Computed values

When elpasolite-type (NH4)2NaFeF6 is calculated with DFT (r2SCAN), the cell volume per atom is 8.6 Å3/atom. We ran DFT (r2SCAN) on Ta5W2Re2Sn in R-3m and found that its mass per unit volume is 17.22 g cm⁻³, its cohesive energy per atom is 7.57 eV per atom and its N(EF) is 0.31 per eV per atom. We ran r2SCAN+rVV10 on SrZnO2 in Pnma and found that its ΔEf is -2.38 eV per atom. We ran DFT (r2SCAN) on Sc2Mn3Os in P63/mmc and found that its cell volume per atom is 16.2 Å3/atom. When TaSiICl7 in Pm is calculated with r2SCAN+rVV10, the ΔEf is -1.41 eV per atom. When Tl2AgAsSe4 in I-42m is calculated with r2SCAN+rVV10, the net magnetic moment μ is 0.00 μB per atom. When V4C2N in P2/c (non-spin-polarized) is calculated with DFT (r2SCAN), the ΔEf is -0.80 eV per atom. We ran DFT (r2SCAN) on GdOsIr in Imma and found that its ΔEf is -0.53 eV per atom. We ran DFT (r2SCAN) on EuMgF4 in Cmcm and found that its mass per unit volume is 5.42 g cm⁻³, its energy above the lowest-energy combination of other phases is 62 meV per atom and its cohesive energy per atom is 5.14 eV per atom. Experimentally, it has a density of 5.21 g/cm³ (X-ray density, X-ray powder diffraction). When Lu2Ni4InBi in P4/mmm is calculated with DFT (r2SCAN), the mass per unit volume is 11.43 g cm⁻³, the energy above the lowest-energy combination of other phases is 184 meV per atom, the cohesive energy per atom is 4.33 eV per atom and the N(EF) is 0.46 per eV per atom. When CoVO3 in Cc is calculated with r2SCAN+U, the cell volume per atom is 9.9 Å3/atom. We ran DFT (r2SCAN) on Zr6CoSn2 in P-62m and found that its cell volume per atom is 21.4 Å3/atom. When Pd3Si4Br22 in P-1 is calculated with r2SCAN+rVV10, the ΔEf is -0.70 eV per atom. We ran r2SCAN+rVV10 on ordered AgTe0.5S1.5 in Cc and found that its shear elastic modulus is 12 GPa and its Young's modulus is 32 GPa. We ran an optimally tuned hybrid (PBE-based) on Cs2AgBiI6 in P-3m1 and found that its tuned SR EXX fraction is 39.2 % and its Wannier function spread (tuning orbital) is 2.50 Å². We ran r2SCAN+U on CoH2F4(HF2) in P-1 and found that its cell volume per atom is 12.3 Å3/atom.